First-principles data

When interstitial carbon (C_i) in 4H-carborundum [#186] (4H, q = -2, C1 defect symmetry) is calculated with HSE06 at r²SCAN's lattice, the d(C–C) at the defect is 1.469 Å.